{"formula": "CGe2Si2Sn", "sg": "Imm2, #44", "case": "neutral Ge-on-Sn antisite, 30-site supercell, all Δμ = 0 relative to the elemental phases", "xc": "MACE-MPA-0 (machine-learned potential)", "remark": "doubtful: it relaxed to a cell whose proportions differ from the given one's by over 8%", "energy of formation [eV]": 0.0}
{"formula": "Ag5SnPbO6", "sg": "P312", "case": "neutral O vacancy, 26-atom cell, from the pure elements", "xc": "DFT-PBE", "energy of formation [eV]": 1.6}
{"formula": "Rh2O3", "sg": "R-3c", "case": "neutral Rh vacancy, 40-atom cell, O-rich", "xc": "WC", "remark": "doubtful: it includes the strain energy of another functional's geometry", "energy of formation [eV]": -0.6}
{"formula": "GeS2Se4Sn2", "case": "neutral Ge-on-Sn antisite (next to 3 S and 3 Se) in a sheet, 27-site supercell, all Δμ = 0 relative to the elemental phases", "xc": "MACE-MPA-0+D3(BJ) (machine-learned potential)", "energy of formation [eV]": 0.7}
{"formula": "ordered Hf0.5Ti0.5N", "sg": "P4/mmm, #123", "case": "neutral N vacancy (next to 2 Hf and 4 Ti), 32-site supercell, all Δμ = 0 relative to the elemental phases", "xc": "PET-OMat-S (machine-learned potential)", "energy of formation [eV]": 2.9}
{"formula": "CrGeTe3", "sg": "R-3, #148", "case": "neutral Cr vacancy, 30-site supercell, all Δμ = 0 relative to the elemental phases", "xc": "rev-vdW-DF2", "energy of formation [eV]": 1.8}
{"formula": "CdZn3O4", "sg": "P3m1", "case": "neutral O vacancy (site 1 of 4), 32-atom cell, from the pure elements", "xc": "DFT-PBE", "energy of formation [eV]": 3.8}
{"formula": "ISbSe", "sg": "P2_1/c, #14", "case": "neutral Se-on-I antisite, 36-site supercell, all Δμ = 0 relative to the elemental phases", "xc": "PBE+D3(BJ)", "energy of formation [eV]": 1.6}
{"formula": "Pt3S2Se4", "sg": "R3, #146", "case": "neutral S-on-Se antisite (site 1 of 2), 36-site supercell, all Δμ = 0 relative to the elemental phases", "xc": "MACE-MPA-0 (machine-learned potential)", "remark": "doubtful: it includes the strain energy of another functional's geometry", "energy of formation [eV]": -0.1}
{"formula": "CNbTa", "sg": "P3m1, #156", "case": "neutral Ta self-interstitial, 27-site supercell, all Δμ = 0 relative to the elemental phases", "xc": "PW91", "remark": "doubtful: it includes the strain energy of another functional's geometry", "energy of formation [eV]": 7.9}
{"formula": "MoNbSi6Ti", "sg": "P2, #3", "case": "neutral Ti-on-Nb antisite, 36-site supercell, all Δμ = 0 relative to the elemental phases", "xc": "DFT-PBEsol", "energy of formation [eV]": -0.1}
{"formula": "L12 TaIr3", "sg": "Pm-3m", "case": "neutral C interstitial, 32-atom cell, Ir-rich", "xc": "PET-OMat-S (machine-learned potential)", "energy of formation [eV]": 2.0}